Simulation summary

Ba2Au2CoO2Se2 (No. 139), using the Ba2Ag2CoO2Se2 cell parameters / PBEsol+DMFT / largest long-lived d-shell local moment in the paramagnetic state: 2.857 Bohr magnetons / maximum instantaneous local moment of a d shell: 2.896 Bohr magnetons
cubic Laves phase NbCo2 / PBEsol+DMFT / largest long-lived d-shell local moment in the paramagnetic state: 0.250 Bohr magnetons / maximum instantaneous local moment of a d shell: 1.755 Bohr magnetons / quasiparticle mass renormalization: 1.395
ordered Cs0.5Rb0.5VAs2 (No. 216) / PBEsol+DMFT / largest long-lived d-shell local moment in the paramagnetic state: 0.282 Bohr magnetons / maximum instantaneous local moment of a d shell: 1.862 Bohr magnetons / quasiparticle mass renormalization: 1.282
layered LiCrO2 / PBEsol+DMFT / largest long-lived d-shell local moment in the paramagnetic state: 2.897 Bohr magnetons / maximum instantaneous local moment of a d shell: 3.042 Bohr magnetons
ordered Nb0.125Ta0.875 (No. 123) / PBEsol+DMFT / largest long-lived d-shell local moment in the paramagnetic state: 0.115 Bohr magnetons / maximum instantaneous local moment of a d shell: 1.732 Bohr magnetons / quasiparticle mass renormalization: 1.015
Pt2Pd2Cd (No. 71) / PBEsol+DMFT / largest long-lived d-shell local moment in the paramagnetic state: 0.057 Bohr magnetons / maximum instantaneous local moment of a d shell: 0.694 Bohr magnetons / quasiparticle mass renormalization: 1.055
Sc3Pd2Au (P4/mmm) / PBEsol+DMFT / largest long-lived d-shell local moment in the paramagnetic state: 0.000 Bohr magnetons / maximum instantaneous local moment of a d shell: 0.736 Bohr magnetons / quasiparticle mass renormalization: 1.004
Ca2Fe4B4ON (No. 65) / PBEsol+DMFT / largest long-lived d-shell local moment in the paramagnetic state: 0.907 Bohr magnetons / maximum instantaneous local moment of a d shell: 1.924 Bohr magnetons / quasiparticle mass renormalization: 2.369
Mn2CoGe (No. 216), under biaxial strain of -3% in the (001) plane, other dimensions fixed / PBEsol+DMFT / largest long-lived d-shell local moment in the paramagnetic state: 3.085 Bohr magnetons / maximum instantaneous local moment of a d shell: 3.342 Bohr magnetons
MgTiIrAl (No. 216) / PBEsol+DMFT / largest long-lived d-shell local moment in the paramagnetic state: 0.057 Bohr magnetons / maximum instantaneous local moment of a d shell: 1.636 Bohr magnetons
ZrTiGe (P4/nmm) / PBEsol+DMFT / largest long-lived d-shell local moment in the paramagnetic state: 0.314 Bohr magnetons / maximum instantaneous local moment of a d shell: 1.660 Bohr magnetons / quasiparticle mass renormalization: 1.252
CaMnF6 (R-3) / PBEsol+DMFT / largest long-lived d-shell local moment in the paramagnetic state: 2.940 Bohr magnetons / maximum instantaneous local moment of a d shell: 3.090 Bohr magnetons
La4RuZn (Cmmm) / PBEsol+DMFT / largest long-lived d-shell local moment in the paramagnetic state: 0.055 Bohr magnetons / maximum instantaneous local moment of a d shell: 1.459 Bohr magnetons / quasiparticle mass renormalization: 1.007
NbO (No. 221) / PBEsol+DMFT / largest long-lived d-shell local moment in the paramagnetic state: 0.110 Bohr magnetons / maximum instantaneous local moment of a d shell: 1.582 Bohr magnetons / quasiparticle mass renormalization: 1.133
ordered W0.75Mo0.25S1.25Se0.75 (No. 156) / PBEsol+DMFT / largest long-lived d-shell local moment in the paramagnetic state: 0.000 Bohr magnetons / maximum instantaneous local moment of a d shell: 1.731 Bohr magnetons
WMoSe4 (R3m) / PBEsol+DMFT / largest long-lived d-shell local moment in the paramagnetic state: 0.000 Bohr magnetons / maximum instantaneous local moment of a d shell: 1.756 Bohr magnetons
MoGeO2 (R-3m), -1% uniaxial strain along [11-20] / PBEsol+DMFT / largest long-lived d-shell local moment in the paramagnetic state: 0.112 Bohr magnetons / maximum instantaneous local moment of a d shell: 1.632 Bohr magnetons / quasiparticle mass renormalization: 1.124
TaMo2 (No. 63) / PBEsol+DMFT / largest long-lived d-shell local moment in the paramagnetic state: 0.064 Bohr magnetons / maximum instantaneous local moment of a d shell: 1.746 Bohr magnetons / quasiparticle mass renormalization: 1.062
V2O (No. 164) / PBEsol+DMFT / largest long-lived d-shell local moment in the paramagnetic state: 0.297 Bohr magnetons / maximum instantaneous local moment of a d shell: 1.865 Bohr magnetons / quasiparticle mass renormalization: 1.486
MgTiCu2Ga2 (P-3m1), on the lattice of MgScCu2Ga2 / PBEsol+DMFT / largest long-lived d-shell local moment in the paramagnetic state: 0.141 Bohr magnetons / maximum instantaneous local moment of a d shell: 1.670 Bohr magnetons / quasiparticle mass renormalization: 1.128
Ir2PtNi (No. 119), under biaxial strain of +1.5% in the (001) plane, other dimensions fixed / PBEsol+DMFT / largest long-lived d-shell local moment in the paramagnetic state: 0.231 Bohr magnetons / maximum instantaneous local moment of a d shell: 1.064 Bohr magnetons / quasiparticle mass renormalization: 1.316
BaNiZnH6 (No. 187) / PBEsol+DMFT / largest long-lived d-shell local moment in the paramagnetic state: 0.011 Bohr magnetons / maximum instantaneous local moment of a d shell: 0.788 Bohr magnetons / quasiparticle mass renormalization: 1.020
V3CuN (No. 221), using the Co3CuN cell parameters / PBEsol+DMFT / largest long-lived d-shell local moment in the paramagnetic state: 0.261 Bohr magnetons / maximum instantaneous local moment of a d shell: 1.843 Bohr magnetons / quasiparticle mass renormalization: 1.351
RhNiP (No. 189) / PBEsol+DMFT / largest long-lived d-shell local moment in the paramagnetic state: 0.047 Bohr magnetons / maximum instantaneous local moment of a d shell: 1.180 Bohr magnetons / quasiparticle mass renormalization: 1.142
VTl2F4 (No. 139) / PBEsol+DMFT / largest long-lived d-shell local moment in the paramagnetic state: 2.953 Bohr magnetons / maximum instantaneous local moment of a d shell: 3.000 Bohr magnetons
ZrTaMo2 (Fm-3m), on the lattice of ZrTaNb2 / PBEsol+DMFT / largest long-lived d-shell local moment in the paramagnetic state: 0.217 Bohr magnetons / maximum instantaneous local moment of a d shell: 1.797 Bohr magnetons / quasiparticle mass renormalization: 1.119
YCo4Ga (No. 216) / PBEsol+DMFT / largest long-lived d-shell local moment in the paramagnetic state: 0.651 Bohr magnetons / maximum instantaneous local moment of a d shell: 1.552 Bohr magnetons / quasiparticle mass renormalization: 2.098
PdAlO2 (No. 194) / PBEsol+DMFT / largest long-lived d-shell local moment in the paramagnetic state: 0.074 Bohr magnetons / maximum instantaneous local moment of a d shell: 0.879 Bohr magnetons / quasiparticle mass renormalization: 1.239
NaRhS2 (R-3m) / PBEsol+DMFT / largest long-lived d-shell local moment in the paramagnetic state: 0.000 Bohr magnetons / maximum instantaneous local moment of a d shell: 1.159 Bohr magnetons
MnCo2Pb (No. 225) / PBEsol+DMFT / largest long-lived d-shell local moment in the paramagnetic state: 3.663 Bohr magnetons / maximum instantaneous local moment of a d shell: 3.792 Bohr magnetons
LuTi2Ga4 (I4/mmm), +1.2% uniaxial strain along [001] / PBEsol+DMFT / largest long-lived d-shell local moment in the paramagnetic state: 0.323 Bohr magnetons / maximum instantaneous local moment of a d shell: 1.665 Bohr magnetons / quasiparticle mass renormalization: 1.236
Ba2NbO4 (No. 139) / PBEsol+DMFT / largest long-lived d-shell local moment in the paramagnetic state: 0.376 Bohr magnetons / maximum instantaneous local moment of a d shell: 1.485 Bohr magnetons / quasiparticle mass renormalization: 1.391